Calculated properties

Within PBEsol on r²SCAN+rVV10 geometries, a free-standing β-Ga2O3 (100) slab (C2/m phase) with 6 cation layers (1 In on Ga sites per 35 Å² surface cell, in the first cation layer, 2×1 supercell, bare, hkl referred to 12.2 × 3.0 × 5.8 Å) (remark: the same calculation in r2SCAN+rVV10 missed its lab check) is found to have a segregation energy per In atom from the film center, negative if favored of -0.378 eV per In. the reaction Ti(N(CH3)2)2(NH3)Cl2* → Ti(N(CH3)2)2(NH2)Cl2* + H* on N/Ti-terminated TiN(100) was studied in harmonic transition-state theory on r²SCAN+rVV10//rev-vdW-DF2 (remark: the same calculation in rev-vdW-DF2 missed its lab check on barriers), where its log10 of the forward rate coefficient in s⁻¹ at 200 °C equals -0.8, its log10 of the forward rate coefficient in s⁻¹ at 300 °C equals 1.4, its log10 of the forward rate coefficient in s⁻¹ at 400 °C equals 3.0 and its log10 of the backward rate constant in site⁻¹ s⁻¹ at 300 °C and unit coverages equals 2.6. Ga_As point defect close to the Al2O3/GaAs(001) interface, As-terminated on the GaAs side (1.5 Å into the GaAs from interface 2, the lower As-terminated (001) face of GaAs against Al2O3, at a site bonded to 1 Al + 1 As + 2 Ga) was studied in HSE06 (remark: one site in one model; a metastable level; includes a wider rearrangement of the stack; not converged with the cell's size; this method missed its lab check; includes rebonding), where its mass-weighted structural difference between the equilibrium geometries in charge states +2 and +1 equals 23.2 amu^½ Å. Within LAK on r²SCAN geometries, an O atom (bonded to 4 In at 2.10 to 2.31 Å) in indium zinc oxide (amorphous, 5 In per 1 Zn) (quenched structure 6, no defects) (remark: such values missed their lab check; a learned potential made the glass) is found to have a C_Q (e²qQ/h) of ¹⁷O of -1.95 MHz. Within HSE06 ΔSCF on r²SCAN+rVV10 geometries, a Mo atom (in ClMoO2; bonded to 2 O and Cl, and to Si of the surface) of reacted MoO2Cl2 (split into ClMoO2 (on Si) and Cl (on Si)) on bare Si(111), with adatoms and rest atoms (2×2) (coverage 0.65 per nm²) (remark: its lab check passed, but had no case like this; the real surface's full reconstruction is left out; its calibration, in a metal, may not carry over; other products may be lower; less sure, as electrons probably drifted into a level that the hole pulls down; about the mean of a spin-split line; less sure for a transition metal in a compound) is found to have a Mo 3d5/2 binding energy (referenced to the vacuum level of the adsorbate-free surface, calibrated to one measured line) of 234.00 eV. Within r2SCAN, the oxygen interstitial (O_i) in the vicinity of the Si(001)–SiO2 interface (structural model 3) (a-SiO2 at 2.4 Å from interface 1, q = 0 with 2 bonded Si, q = -2 with 2 bonded Si, Fermi level at EV(Si), against gas-phase O2 molecules) (remark: one site in one model; the defect moves or rebonds away from this site; its depth differs with its charge; not checked against measurements) is found to have a defect formation energy E_f for q = -1 of 1.21 eV. An Al atom (in C5H12AlO; bonded to O and 2 C, and to 2 Ta of the surface) of reacted AlMe2(OiPr) (split into C5H12AlO (on Ta) and H (on Ta)) on clean Ta(110) (surface coverage 0.81 nm⁻²) was studied in r²SCAN+rVV10 (remark: other products may be lower), where its Al–O bond length equals 1.90 Å, its smallest bond length d(Al–C) equals 1.96 Å, its longest Al–C bond equals 2.23 Å, its min. Al-Ta bond length (to surface) equals 2.64 Å, its maximum bond length r_max(Al–Ta_surf) equals 3.10 Å and its height z (z = 0 at the top heavy atom of the adsorbate-free surface) equals 2.3 Å. The etch step (*Ge)2(*GeBr)GeBr + H(g) → (*Ge)(*GeBr)GeHBr + *Ge• (H• breaking the Ge-Ge back bond) on Ge(100)-(2×1), with one Br on each dimer atom (1.28 nm² cell) was studied in HSE06-D3(BJ)//r²SCAN+rVV10 (remark: not checked against measurements), where its energy of adsorption before reaction (negative = favourable) equals -0.03 eV and its energy of reaction (infinitely separated reactants to product) equals -0.84 eV. The band of the symmetric C-H stretch of CH3 bonded to C (2 modes per cell) at the reacting site after the step Ru(dmbd)(CO)3 → Ru(dmbd)(CO)2* + CO* (dmbd = 2,3-dimethylbutadiene) on clean Al(111) (supercell cross-section 1.1 nm²) was studied in rev-vdW-DF2 (remark: such values missed their lab check in r2SCAN+rVV10; the product may have lower forms), where its harmonic vibrational frequency (intensity-weighted average) equals 2925 cm⁻¹. Within r2SCAN, I bound to the Ru vacancy in RuAl (ruthenium monoaluminide) (Pm-3m) (I coordination: 7 Ru + 7 Al, one Al shifted from Al site to Ru site, includes vacancy creation, reference states: gaseous I2 for I, pure element for removed Ru) (remark: not checked against measurements) is found to have an energy of solution ΔE_sol (ZPE not included) of 3.89 eV and an E_sol (with ZPE) of 3.92 eV. A hafnium–oxygen divacancy (V_{Hf}–V_{O}) in baddeleyite-type hafnium(IV) oxide (O sublattice position coordinated by 3 Hf atoms, mean separation 2.08 Å, total spin magnetization 1 μB (charge state +1), 0 μB (charge state 0)) was studied in HISS (remark: the host also self-traps holes; such values missed their lab check), where its classical (Franck-Condon) emission energy for radiative hole capture at charge 0 equals 0.19 eV and its vertical photoionization energy for hole emission from charge state +1 equals 3.69 eV. The band of the rock of CH3 bonded to Si (mixed with the antisymmetric Si-N stretch of N bonded to three Si; skeletal bend at Si bonded to three C and N; the 2nd highest in wavenumber of 4 such; one mode per cell) at the reacting site after the step N-H* + SiMe3(NMe2) → N-SiMe3* + HNMe2 on amorphous Si3N4 with 4.3 NH2/nm² and 4.3 NH/nm² (supercell cross-section 1.2 nm²) was studied in r²SCAN+rVV10 (remark: one small patch, and a learned potential made the glass; the product may have lower forms), where its participation of the named motion in the band equals 34 %. The ligand transfer F* + BF2Cl → Cl* + BF3, which hands Cl to a top Si atom (originally bonded to 3 O and 1 F) on (101) surface of α-cristobalite SiO2 with 4.9 F/nm² (1.63 nm^2 surface supercell) was studied in r²SCAN+rVV10, where its change in zero-point energy from the adsorbed state to the transition state equals -0.01 eV, its ZPE(TS) − ZPE(separated reactants) equals 0.01 eV, its change in zero-point energy on adsorption, before reaction equals 0.02 eV and its zero-point contribution to the reaction energy with reactants and products both at infinite separation equals 0.00 eV. Within RPBE ΔSCF on r²SCAN+rVV10 geometries, a surface Pt atom (bonded to 9 Pt, and to W of the adsorbate; level with the adsorbate-free surface's top heavy atom) beside the adsorbed product of the step W(CO)6 → W(CO)5* + CO* on clean Pt(111) (surface coverage 0.94 nm⁻²) (remark: its lab check passed, but had no case like this; the program warned about the relaxation's electronic state; the product may have lower forms) is found to have a binding energy of the Pt 4f7/2 photoemission line (zero at the Fermi level, calibrated using one measured line) of 71.26 eV and an EB(Pt 4f7/2) − EB(substrate Pt 4f7/2) of 0.20 eV. Within HSE06, N on O's site near the interface of amorphous HfO2 on amorphous In2O3 (0.6 Å into the amorphous In2O3 from interface 1) (remark: one site in one model; shallow levels aren't counted; includes a wider rearrangement of the stack; a more oxidized form may be more stable) is found to have a thermodynamically stable charge state for all Fermi levels in the gap of amorphous In2O3 of 5 e. The In–Mn complex (In_{Ga}–Mn_{Ga}) in GaN (gallium mononitride) (charge +2, spin 1, about C1 symmetry, nucleus: Ga with 4 N at 1.92 to 2.03 Å, 3.19 Å from the atom with the most spin) was studied in HSE06 (remark: the isotropic part lacks core polarization), where its isotropic hyperfine parameter a(⁶⁹Ga) equals 25.2 MHz and its axial hyperfine coupling constant b of ⁶⁹Ga (with A∥ = a + 2b) equals 1.75 MHz. Within RPBE//rev-vdW-DF2, the reaction SiH3Cl* → SiH2Cl* + H* on Si-terminated IrSi(011) (axes b < a < c) precovered with 10.2 F per nm² (1.57 nm² cell) (remark: the layer has a lower arrangement that the search missed; the saddle has no imaginary mode on a rigid slab; the surface itself rearranges; counts from the reactant's rearranged layer; the top may be too high, as its layer is in a higher form than the reactant's; the search may have missed a lower arrangement of the layer; may include a further rebuilding of the surface; DFT didn't follow the whole path; the clean surface's value is doubtful) is found to have a change in transition-state energy from the clean surface, with both energies relative to the gas of 0.40 eV. Within LAK on r²SCAN geometries, an O atom (bonded to 3 Ga at 1.82 to 1.89 Å) in amorphous Ga2O3 (a-Ga2O3) (quenched structure 8, no defects) (remark: such values missed their lab check; a learned potential made the glass) is found to have a C_Q (e²qQ/h) of ¹⁷O of 4.56 MHz. monoclinic (P21/c) Hf0.5Zr0.5O2 with Ca on 6.25% of the cation sites and Ta on 12.5% of the cation sites (stress-free, one quasi-random Hf13Zr13Ta4Ca2O64 cell) was studied in r²SCAN+rVV10 (remark: not checked against measurements), where its direction-averaged optical permittivity equals 4.77. the Si vacancy on the Si termination of C11b-phase WSi2(112) (surface atoms repositioned to the most stable arrangement identified in the cell of the ideal termination) was studied in r²SCAN + transition-state theory with r²SCAN vibrations (remark: this method missed its lab check on pure metals' adatoms; may depend on the cell's size; this form of the face wouldn't be stable in equilibrium), where its log10 of the defect diffusivity along [11-1] in cm²/s at 300 °C equals -10.7. Within ωB97M-V/SMD//B3LYP-D4, the aqueous oxidation of the Ge-Si bond of Ge(OH)2-Si on an edge of a ten-atom cage cut from silicon and capped with H, as on a (100) face, with Si elsewhere (a cluster model of SiGe) by H2O2 (stepwise oxidative pathway, 1 M etchant, 3 added explicit waters) (remark: this method missed its lab check) is found to have a ΔE_elec of the reactant complex vs. separated reactants of -51.9 kJ/mol, an electronic energy of the first saddle point (Si–O bond making with 2 H transfers) relative to the separated-reactant asymptote of 20.3 kJ/mol, an electronic energy of the first intermediate relative to the separated reactants (with the bond whole) of -6.8 kJ/mol, an electronic energy of the second transition state (Ge–Si bond breaking with hydrogen transfer) with respect to the isolated reactants of -0.9 kJ/mol, an electronic energy of the second intermediate relative to the separated reactants (with the bond broken and nothing in its place) of -12.5 kJ/mol and an electronic energy of the third transition state relative to the separated reactants (Ge-O forms, O-O breaks and 2 H transfers) of 29.0 kJ/mol. An O atom (of a hydroxyl; neighbours Ga at 1.91 Å (which has 5 O), Ga at 2.07 Å (5 O), In at 2.31 Å (6 O); H at 1.003 Å; 1.0 Å from the defect) at interstitial H (charge +1; as a hydroxyl; nearest metals Ga at 2.3 Å, Ga at 2.5 Å, Ga at 2.6 Å, In at 2.8 Å and In at 2.9 Å) in amorphous In-Ga oxide (In:Ga = 1:2) (1 eV broadening, energy scale calibrated to ZnO's measured peak) was studied in LAK with a full core hole on r²SCAN geometries (remark: not checked against measurements; a learned potential made the glass), where its O K-edge XAS peak cross-section (1st of 2 peaks) equals 1.49 Mb and its X-ray absorption cross-section σ at the 2nd of 2 O K-edge peaks equals 1.18 Mb. Within r2SCAN, interstitial H in a non-crystalline In-Hf-Zn mixed oxide (In:Hf:Zn = 3:1:2 by moles of metal) (net charge +1, hydroxide with In–O = 2.16 and 2.32 Å, Hf–O = 2.19 Å, shortest noncovalent H···O distance 1.54 Å) (remark: a learned potential made the glass; this method's wavenumbers just missed their lab check) is found to have an O-H stretching frequency in the harmonic approximation of 2766 cm⁻¹, an interatomic distance of the O–H bond of 1.012 Å and a q_Bader(H) of 0.61 e. The band of the antisymmetric N-C stretch of CH3 bonded to N (mixed with the rock of CH3 bonded to N; the higher in wavenumber of 2 such; one mode per cell) at the reacting site after the step SiMe3* → SiMe2* + Me* (earlier: SiMe3(NMe2) dissociates at its bond to NMe2) on clean Ir(111) (supercell cross-section 1.0 nm²) was studied in rev-vdW-DF2 (remark: not checked against measurements; the product may have lower forms), where its IR intensity per cell with the field normal to the surface equals 0.0 km/mol.